DFT results

Calculations on a neutral vacant La site (VLa) (next to 5 Ga and 2 Sn) in SnGa3La4 [Pmm2] (32-atom simulation cell, with respect to the elemental phases) with PET-MAD-S 1.6 (machine-learned potential) yield an energy of formation of 2.71 eV.

Calculations on neutral Y on the La site (YLa) (site 1 of 3) in Y3La5Sb8 [R-3m] (32-atom simulation cell, with respect to the elemental phases) with PET-OMat-S (machine-learned potential) yield an energy of formation of 0.12 eV.

With vdW-DF3-opt2, we obtain for a neutral As interstitial in InGaAsSb [Pmm2] (24-atom cell, from the pure elements) (remark: doubtful: it includes the strain energy of another functional's geometry) an energy of formation of 2.27 eV.

With GGA-PBEsol, we obtain for a neutral vacant Ti site (VTi) in IrFe2Ti [F-43m] (32-atom simulation cell, with respect to the elemental phases) an energy of formation of 3.79 eV.

Calculations on neutral Al on the Zr site (AlZr) in AlZrHf2 [P4/mmm] (32-atom simulation cell, with respect to the elemental phases) with optPBE-vdW (remark: doubtful: it includes the strain energy of another functional's geometry) yield an energy of formation of -0.25 eV.

With DFT-LDA, we obtain for neutral Sc on the Zn site (ScZn) in ZnNiRhSc [F-43m] (32-atom simulation cell, with respect to the elemental phases) (remark: doubtful: it includes the strain energy of another functional's geometry) an energy of formation of -0.58 eV.

With HSE, we obtain for a neutral vacant P site (VP) in Sc8P3Te3S [R-3m] (30-atom simulation cell, with respect to the elemental phases) (remark: doubtful: it includes the strain energy of another functional's geometry) an energy of formation of 4.34 eV.

With r²SCAN+D4, we obtain for a neutral Zn vacancy (site 1 of 2) in MgZn3O4 [I4/mmm] (40-atom cell, from the pure elements) (remark: doubtful: it includes the strain energy of another functional's geometry) an energy of formation of 4.45 eV.

Calculations on neutral Ge on the Ni site (GeNi) (11-fold site) in Ni3HfGe2 [P6_3/mmc] (36-atom simulation cell, with respect to the elemental phases) with BEEF-vdW (remark: doubtful: it includes the strain energy of another functional's geometry) yield an energy of formation of 2.03 eV.

Calculations on a neutral vacant Te site (VTe) (site 2 of 2) in Y6Si2AsTe3 [P-1] (36-atom simulation cell, with respect to the elemental phases) with HSE (remark: doubtful: it includes the strain energy of another functional's geometry) yield an energy of formation of 4.19 eV.

With GGA-PBEsol, we obtain for neutral interstitial Ag (Ag_{i}) in Ag3Sr5 [Fmmm] (32-atom cell, Sr-rich growth conditions) an energy of formation of 1.05 eV.

With DFT-LDA, we obtain for a neutral vacant vanadium site (Va_{V}) (site 1 of 2) in V5TiSb2 [P-4m2] (32-atom simulation cell, with respect to the elemental phases) (remark: doubtful: it includes the strain energy of another functional's geometry) an energy of formation of 1.68 eV.

With HSE, we obtain for a neutral Sn interstitial in Cu6SnO8 [Fm-3m] (30-atom cell, from the pure elements) (remark: doubtful: it includes the strain energy of another functional's geometry) an energy of formation of 1.98 eV.

With MS0, we obtain for a neutral vacant O site (VO) (site 2 of 2) in AlRuBa2O6 [R-3m] (40-atom simulation cell, with respect to the elemental phases) (remark: not the ground state; doubtful: it includes the strain energy of another functional's geometry) an energy of formation of 3.37 eV.

With GGA-PBEsol, we obtain for neutral Sr on the Mg site (SrMg) in Rh2Mg2Sr [P4/mbm] (30-atom simulation cell, with respect to the elemental phases) an energy of formation of 1.19 eV.

With HSE, we obtain for a neutral vacant Ir site (VIr) in Ir2RuNb [P4/mmm] (32-atom simulation cell, with respect to the elemental phases) (remark: doubtful: it includes the strain energy of another functional's geometry) an energy of formation of 4.17 eV.